Calculated properties

1. HCl/Y2O3(111) (bixbyite phase, coverage 9.3 nm⁻², clean starting surface), removal of one surface atom as H2O(g), lateral cell area of 1.94 nm²: r²SCAN+rVV10 (remark: not checked against measurements; a rebuilt layer, which a real surface needn't reach; an upper bound) E_rem, lowest value among the sites found, any ligands sourced from the surface 0.75 eV
2. Si(100)(2×1) with 0.5 ML OH and 0.5 ML H paired on each dimer, with OH confined to one side of the row, N atom (bonded to 2 C and Ta; N-C 1.45 to 1.46 Å, N-Ta 1.98 Å) of intact adsorbed Ta(NMe2)5, adsorption density 0.85 nm⁻²: PBEsol ΔSCF on r²SCAN+rVV10 geometries (remark: its lab check passed, but had no case like this) binding energy E_b of the nitrogen 1s level with respect to the vacuum level of the surface without adsorbates (calibrated to one measured line) 402.80 eV
3. amorphous indium gallium zinc oxide with an atomic ratio of In:Ga:Zn = 3:1:2, O atom (bonded to 3 Ga at 1.87 to 2.01 Å), quenched structure 3, no defects: r²SCAN with semicore states (remark: such values missed their lab check; a learned potential made the glass) ¹⁷O QCC (C_Q) 5.08 MHz
4. Mn_Co substitution at the Σ11 (113)[1-10] STGB in CaF2-type CoSi2, segregant areal density 2.13 nm^-2: DFT-LDA (remark: the functionals differ on the solute's moment) magnetic moment of the Mn solute 0.61 Bohr magnetons
5. amorphous HfO2 with 6.7 OH/nm², reaction O-H* + Hf(MeCp)2Me(OMe) → O-Hf(MeCp)2(OMe)* + CH4 (Hf(MeCp)2Me(OMe) = methoxo(methyl)bis(methylcyclopentadienyl)hafnium) at a full inhibitor layer of trimethoxy(propyl)silane (bound by Si(nPr)(OMe)3 + H* → SiC5H13O2* + CH4O; 2.5 per nm²), less one molecule per cell,, A = 1.19 nm², P = 10 Pa: transition-state theory on rev-vdW-DF2//r²SCAN+rVV10 (remark: not checked against measurements; a spectator ligand has slipped on or left its metal; one patch of a glass that a learned potential made; with estimated vibrations) log10 k_fwd (k_fwd in s⁻¹, adsorbed reactant) at 250 °C -8.6
6. La-doped rutile TiO2 with 2 La replacing Ti and 1 O vacancy per 8 formula units, lowest-energy site configuration examined, film of (110) orientation biaxially strained to 0%, P1 space group, axes as in ideal rutile with b ≥ a: r²SCAN+rVV10 (remark: not checked against measurements; the rutile cell is partly reconstructed; for one orientation of the dopants) cell parameter a 5.003 Å, cell length b 5.064 Å, c-axis lattice constant 3.116 Å, volume per f.u. 38.43 Å^3, max(abs(α − 90°), abs(β − 90°), abs(γ − 90°)) 11.9 °
7. CH2CHCH2-precovered Mo(110) (2.7 CH2CHCH2 per nm²) with adsorbed NH2, simulation cell of 1.12 nm² in the surface plane: rev-vdW-DF2 (remark: this method missed its lab check on clean surfaces) formation energy ΔE_f with respect to gaseous NH3 and H2 -1.11 eV, weakening of adsorption relative to the clean surface (positive if weaker) 0.13 eV
8. gas-phase electron-impact dissociative ionization C2HF + e⁻ → F⁺ + C2H + 2e⁻, parent molecule: fluoroacetylene: CCSD(T)//ωB97X-D3(BJ) thermochemical threshold at 0 K 22.85 eV
9. the gas-phase reaction MoCl → Mo + Cl: PBE0-D3(BJ) BDE_298 366.5 kJ mol⁻¹, reaction entropy ΔS_r (298 K, 1 bar) 88 J/(mol K)
10. Langmuir–Hinshelwood step Si2H6* + F* → SiH3SiH2* + HF* on the Si-terminated (10-11) plane of hexagonal-phase MoSi2: optB88-vdW//rev-vdW-DF2 (remark: the same calculation in rev-vdW-DF2 missed its lab check) E_act vs. separately adsorbed reactants 1.77 eV
11. β-Si3N4 (P63/m), Au on Si's site, charge +1, spin 1, about C1 symmetry, nucleus: Si with 4 N at 1.70 to 1.76 Å, 1.76 Å from the atom with the most spin: PBEsol on HSE06 geometries (remark: the isotropic part lacks core polarization) ²⁹Si Fermi contact term 2.83 MHz, ²⁹Si anisotropic hyperfine parameter b (with A∥ = a + 2b) -0.23 MHz
12. ZnO, H in an interstitial position adjacent to a Li-for-Zn substitution, charge state 0, C_3v symmetry: PBEsol at r²SCAN's lattice d(H–O) at the defect 0.980 Å, H...O separation between the hydrogen of the defect and the closest acceptor it points towards 2.593 Å, interatomic distance d_Li–O from the defect Li, averaged over 3 adjacent O atoms 1.878 Å
13. bare Ru(0001), MoCl5 adsorbed on a full inhibitor layer of 3-hexyne (bound by hexyne → C6H9* + ½ H2; 3.2 per nm²), 1.57 nm² cell: optB88-vdW//r²SCAN+rVV10 (remark: not checked against measurements; the adsorbed precursor is ionized, so this holds only at about one per cell) molecular adsorption energy, E(surface + molecule) − E(surface) − E(molecule) -1.54 eV
14. Pca2₁ ZrO2 with 3.12% Mg on cation sites, compensated by vacancies on 1.56% of O sites, coherently strained (001) film, -3% biaxial, disorder represented by one Zr31MgO63 quasirandom cell, single ferroelectric domain, 1-axis long, 3-axis parallel to the fluorite-referenced polarization: DFT (r2SCAN) (remark: not checked against measurements; functionals disagree widely) e33 -0.05 C m⁻²
15. otherwise H-covered 4H-SiC(0001), reaction PH2* → PH* + H* (decomposition of an adsorbed fragment; the group's H moves to a surface Si atom that is two bonds from its site) at two neighbouring top atoms (Si-PH2 and bare Si), 0.98 nm² slab cell: HSE06-D3(BJ)//r²SCAN+rVV10 (remark: not checked against measurements) reaction energy (ΔE_rxn) -0.35 eV
16. w-GaN:Sc with Sc at 16.7% of cation sites, (0001)-oriented film at 0% biaxial strain, single Ga40Sc8N48 special quasirandom structure: r²SCAN+rVV10 crystal volume per cation-sublattice site 23.54 Å^3, c-to-a ratio 1.606, u_avg (wurtzite internal parameter) 0.3805, half the trace of the in-plane stress tensor (tensile positive) 0.0 GPa
17. GaAs (F-43m), Tl on Ga's site at the intrinsic stacking fault on (111), charge 0, relative to its site in the bulk: PBEsol on rescaled r²SCAN geometries (VASP) (remark: not checked against measurements) segregation energy in a hexagonally stacked layer 0.4 Å from the fault centre towards the cation face -0.029 eV, site energy E_site in hexagonal (ABA) stacking at a distance of 2.9 Å from the central plane of the fault in the anion-face direction -0.024 eV
18. a 2-atom Ni cluster on Ag(111), lowest flat-lying form: r²SCAN+rVV10 smallest Ni-Ni separation within the cluster 2.18 Å, closest contact with a surface Ag atom 2.51 Å, total Bader charge of the cluster 0.15 e, cluster-projected net spin moment, Hirshfeld scheme 2.0 Bohr magnetons, cluster–support adhesion energy, E_adh (gas-phase cluster fixed in the adsorbed geometry as reference, positive for binding) 3.69 eV
19. 2H-WSe2 (No. 194), P-for-Se substitution: r²SCAN+rVV10 net atomic charge of P from Bader analysis, defect charge state -1 -0.66 e
20. Si dangling bond (three Si back bonds) near the interface of HfO2/SiO2/Si(001), 0.6 Å into the Si from interface 4, the lower (001) face of Si against SiO2, total charge 0, reaction: Si• + NH3 → Si-NH2 + H: r²SCAN+rVV10 (remark: one path at one site in one model; the released atom ends up bonded, not free; the bonds that change differ from those named; not checked against measurements) forward energy barrier 1.33 eV
21. the gas-phase dissociative electron attachment e⁻ + VO2F → VOF⁻ + O: ωB97M-V//ωB97X-D3(BJ) (remark: not checked against measurements; unsure, as CCSD(T) disagrees) thermochemical threshold at 0 K 3.58 eV
22. ligand-exchange pathway from VCl4 + AlH3 to VHCl3 + AlH2Cl in the gas phase: ωB97X-D3(BJ) ΔS of reaction at 1 bar and 298 K 33.1 J/(mol K), zero-point energy correction to the reaction enthalpy 2.2 kJ mol⁻¹
23. gaseous HfCl3(SMe), name: trichloro(methanethiolato)hafnium: ωB97M-V without VV10//ωB97X-D3(BJ) total dipole moment 2.04 D
24. gas-phase reaction Al2(CH3)4Cl2 → 2 Al(CH3)2Cl: ωB97M-V//PBE0-D3(BJ) (remark: not checked against measurements) ΔH_d at 298 K (dissociation) 129.0 kJ mol⁻¹
25. LiF(100), reaction Li* + F* + H2(g) → Li vacancy + LiH(g) + HF(g) at a top Li atom (originally bonded to 5 F), 1.18 nm² cell: RPBE//r²SCAN+rVV10 (remark: r2SCAN+rVV10 missed its lab check on which materials etch) ΔE_rxn per atom removed (overall reaction) 5.33 eV
26. unsupported (001) nanosheet of 6 cation layers taken from the θ polymorph of Al2O3 (C2/m), 2×1 slab with HF adsorbed on both sides, 3 per 34 Å² on each, indexed to a 11.8 × 2.9 × 5.6 Å cell: r²SCAN+rVV10 (remark: not checked against measurements; some molecules are loosely bound and turn easily; sensitive to the arrangement of H; the k-mesh can miss a band edge) IP (average of both sides) 8.55 eV, electron affinity averaged over both surfaces 2.76 eV, theoretical band-gap energy (counting any surface states) 5.79 eV
27. clean (110) facet of W, reaction [C2H3O2]* + Hf(MeCp)2Me(OMe) → Me* + [C2H3O2]Hf(MeCp)2(OMe)* (Hf(MeCp)2Me(OMe) = methoxo(methyl)bis(methylcyclopentadienyl)hafnium) at a full inhibitor layer of acetic acid (bound by AcOH → C2H3O2* + ½ H2; 7.4 per nm²), less one molecule per cell,, lateral cell area: 1.48 nm²: optB88-vdW//r²SCAN+rVV10 (remark: not checked against measurements; from a constrained structure, not a true saddle) transition-state energy referenced to the reactants at infinite separation 4.29 eV, reaction barrier from the adsorbed state 5.03 eV
28. amorphous In-Zn-O with In:Zn = 1:5, O atom (neighbours Zn at 2.04 Å (which has 5 O), Zn at 2.05 Å (4 O), In at 2.22 Å (6 O), In at 2.31 Å (5 O), In at 2.61 Å (6 O); H at 2.25 Å; 2.25 Å from the defect) at interstitial H (charge 0; as H on metal; nearest metals Zn at 1.7 Å, Zn at 2.2 Å, Zn at 2.6 Å, In at 2.6 Å and Zn at 2.6 Å): HSE06 on r²SCAN geometries (remark: a learned potential made the glass; this form is never the stable one in HSE06) site-projected s spin magnetisation (PAW sphere) 0.004 electrons, on-site p spin magnetisation within the PAW radius 0.081 electrons
29. NiSi2 (Fm-3m), W on Ni's site: DFT (PBEsol) (remark: not checked against measurements) trace of the relaxation volume tensor 7.9 Å^3, rate of change of formation energy with (001) in-plane biaxial tensile strain -45 meV/%, dE_f/dε (uniaxial stress ∥ [100], tensile ε > 0) -13 meV/%
30. isolated neutral Cl–Nb diatomic system, Φ = V/V_C, with V_C the bare-nucleus Coulomb repulsion, lowest electronic state found: scalar-relativistic r²SCAN (remark: not checked against measurements) Coulomb screening function at an internuclear distance of 1.2 Å 0.00593, Coulomb screening function at an internuclear distance of 1.3 Å 0.00403, Coulomb screening function at an internuclear distance of 1.4 Å 0.00264, Coulomb screening function at an internuclear distance of 1.5 Å 0.00162, Coulomb screening function at an internuclear distance of 1.6 Å 0.000867, Coulomb screening function at an internuclear distance of 1.8 Å -0.000160
31. Si substitutional at the Hf site of freestanding single-layer 1T-HfS2: r²SCAN+rVV10 with spin–orbit coupling (remark: such values missed their lab check) transition level ε(0/-) measured from the VBM 1.46 eV, transition level ε(0/-) measured down from the CBM 0.10 eV, (0/-1) charge transition level relative to the vacuum level -5.18 eV, transition level ε(-/2-) measured from the VBM 1.91 eV, transition level ε(-/2-) measured down from the CBM -0.34 eV, (-1/-2) charge transition level relative to the vacuum level -4.73 eV
32. α-quartz SiO2(0001) surface at a geminal hydroxyl coverage of 9.7 nm⁻², N atom (in C12H33N4Zr; bonded to H, 2 C and Zr; donating an H bond to O) of reacted Zr(NEtMe)4 (turned into C12H33N4Zr (with H from the slab, on O)), adsorption density 0.70 nm⁻²: PBEsol ΔSCF on r²SCAN+rVV10 geometries (remark: its lab check passed, but had no case like this; other products may be lower) binding energy E_b of the nitrogen 1s level with respect to the vacuum level of the surface without adsorbates (calibrated to one measured line) 405.32 eV